DFT results

Formula & Case & Theory & Remark & Soft-mode frequency along a [cm-1] & Soft-mode frequency along b [cm-1] & Soft-mode frequency along c [cm-1] & Soft-mode share of the ionic permittivity along a & Soft-mode share of the ionic permittivity along b & Soft-mode share of the ionic permittivity along c \\
\hline
rutile-structured TiO2 with Ti-site Zr substitution (6 in 8 f.u.) & Cm (No. 8), one SQS, σij = 0, ideal rutile frame with a ≤ b & r2SCAN+rVV10 & this method missed its lab check; the cell is polar, so this may be a frozen ferroelectric's response; undoped rutile TiO2 comes out much too soft & 169 & 169 & 262 & 0.36 & 0.36 & 0.62 \\
TiO2 crystallized in the anatase phase & +2% biaxially strained (112) film, C2/c structure, axes as in the parent anatase cell, taking a ≤ b & PBEsol & the same calculation in r2SCAN+rVV10 missed its lab check; r2SCAN+rVV10 missed a lab check of how strain shifts anatase's soft mode & 212 & 212 & 315 & 0.47 & 0.47 & 0.96 \\
perovskite-phase GdScO3 & (001) thin film at a biaxial misfit strain of 0%, Pnma symmetry, a ≤ b in pseudocubic notation & PBEsol & the same calculation in r2SCAN+rVV10 missed its lab check; functionals give different space groups; r2SCAN+rVV10 missed a lab check of how strain shifts anatase's soft mode & 168 & 127 & 168 & 0.27 & 0.61 & 0.28 \\
anatase TiO2 with 4 Al for Ti and 2 O vacancies in 8 formula units & lowest arrangement found, stress-free, space group P1, the ideal anatase cell's axes a ≤ b & r2SCAN+rVV10 & this method missed its lab check; the anatase cell is probably only metastable; the anatase cell is partly reconstructed & 61 & 61 & 478 & 0.13 & 0.21 & 0.09 \\